When Al2GeO5 (Cmcm) is calculated with Boltzmann equation in the hybrid HSE06, the κ$_C$/(κ$_P$ + κ$_C$) at 300 K (phonon BTE, HSE06) is 9.14 %, the ratio of maximum to minimum directional lattice thermal conductivity at 300 K from the Boltzmann transport equation with HSE06 is 1.05, the phonon thermal conductivity κ$_{ph}$ in the direction where it is lowest, from the Boltzmann equation with HSE06 at 300 K is 9.73 W/m-K, the mean relative phonon linewidth at 300 K (HSE06) is 3.4 % and the Tr(κ$_{ph}$)/3 at 300 K at the HSE06 level is 10.01 W/m-K. We ran derived from displacements and Berry phases for the dielectric response (r²SCAN+U) on PbNi$_2$V$_2$O$_8$ (I4$_1$cd, no. 110) and found that its mean infrared-active phonon frequency is 100 1/cm. We ran r2SCAN on a HfSiSe(001) slab (P4/nmm, no. 129) and found that its workfunction is 4.75 eV. We ran r2SCAN on a Na$_6$Ge$_2$S$_7$(11$\bar{2}$) slab (C2/c, no. 15) and found that its surface energy γ is 0.28 J m-2. When Ta2Pd (Fmmm) is calculated with r2SCAN, the ΔH$_f$ is -0.23 eV atom⁻¹. When Zn$_2$HfO$_4$ (C2/m, no. 12) is calculated with r²SCAN's bands fitted to HSE06's (with spin-orbit coupling), the E$_g$ used (HSE06+SOC) is 4.53 eV. When GaAl$_3$P$_4$ (P$\bar{4}$3m, no. 215) (start: r²SCAN, carriers: electrons) is calculated with G₀W₀@r²SCAN, with spin-orbit coupling where it matters, averaged at 300 K, over all directions, the mean G₀W₀ electron effective mass is 0.43 m0. We ran HSE06 on InAl$_4$As$_5$ (Imm2, no. 44) and found that its computed minimum vertical gap between the valence and conduction bands is 1.89 eV and its computed fundamental gap including spin–orbit effects is 1.85 eV.